First-principles data

According to HSE06 on r2SCAN geometries, InGaZnO4 (R3m) containing 1.4×10²¹ cm⁻³ of Mn_Ga defects (11.1% of Ga sites) (crystal with Ga and Zn in separate layers, periodic array of neutral dopants, at the undoped r2SCAN lattice, no spin-orbit coupling) (remark: not checked against measurements) has a mean energy of the majority-spin Mn d level in the conduction band above the valence band edge of 3.80 eV, an E_min(Mn d, majority spin, CB) − E_VBM of 3.73 eV, a top of the majority-spin Mn d level in the conduction band above the valence band edge of 3.88 eV, an occupancy of the Mn d level in the conduction band, majority spin of 0.0 % and a share on Mn of the majority-spin Mn d level in the conduction band of 53 %.